Computed values

* PtMgF6 (C2/m, No. 12): r2SCAN+rVV10 shifted to the HSE06 gap RI at 589 nm (along b) 1.61, 589 nm refractive index along an indicatrix axis inclined at 37° to a 1.63, refractive index (589 nm, 50° from c) 1.72
* C12H20N4O12P4 (P-1, No. 2): r2SCAN+rVV10 shifted to the HSE06 gap n(589 nm) at 43° from the b axis 1.53, 589 nm refractive index along an indicatrix axis inclined at 29° to a 1.71, refractive index (589 nm, 31° from c) 1.74